Computed values

| compound | space group | system | functional | remark | result |
|---|---|---|---|---|---|
| Mg2CdZnTe4 | P-4m2 | - | PET-OMAD-S (machine-learned potential) | - | arithmetic mean of the Voigt and Reuss shear moduli 13.99 GPa; Young's modulus (Voigt–Reuss–Hill average) 37.47 GPa; elastic stiffness c11 61.40 GPa; elastic stiffness c12 21.20 GPa; elastic stiffness c13 32.96 GPa; elastic stiffness c33 51.64 GPa |
| monoclinic CaGaH5 | P2_1 | - | DFT (PBEsol) | without LO-TO splitting | highest-frequency Γ mode without LO–TO splitting 1902 cm^-1 |
| Zr2CN4 | P-3m1 | - | r²SCAN+SOC | - | average volume per atom 13 Å^3/atom |
| ScNiGe | P63mc | - | HSE06 hybrid DFT | doubtful: it includes the strain energy of another functional's geometry | E_f -0.8 eV/atom |
| trigonal InGaAlSb3 | P3m1 | - | r2SCAN meta-GGA | without LO-TO splitting | highest-frequency Γ mode without LO–TO splitting 318 cm^-1 |
| Ba2SrPbSe4 | P2/m | - | vdW-DF-cx | - | average volume per atom 32 Å^3/atom |
| monoclinic AgGaSe2O8 | C2/m | -2% biaxial strain in the (001) plane | r²SCAN+D3(BJ)-ATM | - | static k value 9 |
| Zr3Ti3Mn2CoPd3 | Cmm2 | - | r2SCAN meta-GGA | - | average volume per atom 16 Å^3/atom |
| KHI2 | I4/mcm | - | EV93 | - | computed Eg (direct) 4.029 eV |
| Rb2GeF2Cl4 | I4/mmm | - | DFT-LDA | - | lowest zone-centre optic mode frequency (negative when imaginary) -58.34 cm^-1 |
| hexagonal SrZn3Ag2 | P6/mmm | on the lattice of SrAu3Ag2 | r2SCAN meta-GGA | - | ρ0 × λ (∥ c) 11.06 10⁻¹⁶ Ω m² |
| monoclinic Ta3NbAs4S4 | Pm | - | r2SCAN meta-GGA | - | E_f -0.6 eV/atom |